DFT results

* In₂AlGaAs₂Sb₂ (Pm), on the lattice of In2AlGaP2Sb2: r²SCAN (remark: without LO-TO splitting) highest-frequency Γ mode without LO–TO splitting 352 cm-1
* CdHf3N4 (Pm-3m): PBEsol (remark: without LO-TO splitting) highest-frequency Γ mode without LO–TO splitting 543 cm-1
* Sc6O (P-31m), -1.5% uniaxial strain along [0001]: PBEsol (remark: without LO-TO splitting) highest-frequency Γ mode without LO–TO splitting 381 cm-1
* YRu₂GeSi (I4mm), +3% biaxial strain in the (001) plane: HSE06 (remark: without LO-TO splitting) highest-frequency Γ mode without LO–TO splitting 369 cm-1
* YNbO₄ (F4̄3m): r²SCAN (remark: without LO-TO splitting) highest-frequency Γ mode without LO–TO splitting 957 cm-1 [experimental value: YNbO4 (M fergusonite (monoclinic), C2/c): highest zone-centre phonon 815 cm⁻¹ (powder, Raman-active modes only, Raman spectroscopy)]
* Ba₂LiAuAs₂ (P6̄m2): r²SCAN (remark: without LO-TO splitting) highest-frequency Γ mode without LO–TO splitting 340 cm-1
* BaCdPt₂O₆ (Amm2): MACE-MPA-0 (machine-learned potential) (remark: without LO-TO splitting) highest-frequency Γ mode without LO–TO splitting 562 cm-1
* ordered In₀.₈Al₀.₂N (Imm2), -1.2% uniaxial strain along [010]: PBEsol (remark: without LO-TO splitting) highest-frequency Γ mode without LO–TO splitting 671 cm-1
* Cu₄ZnAl (C2/m), +1.5% biaxial strain in the (100) plane, other dimensions held: r²SCAN (remark: doubtful: it relaxed to a cell whose proportions differ from the given one's by over 8%; without LO-TO splitting) highest-frequency Γ mode without LO–TO splitting 289 cm-1
* ZrS3 (P21/m): HSE06+D3 (remark: without LO-TO splitting) highest-frequency Γ mode without LO–TO splitting 560 cm-1 [experimental value: highest zone-centre phonon 530 cm⁻¹ (298 K, Ag mode, Raman)]
* BaMgO₂ (P3₁21): r²SCAN (remark: without LO-TO splitting) highest-frequency Γ mode without LO–TO splitting 637 cm-1
* V₇Cr (I4/mmm): r²SCAN (remark: without LO-TO splitting) highest-frequency Γ mode without LO–TO splitting 285 cm-1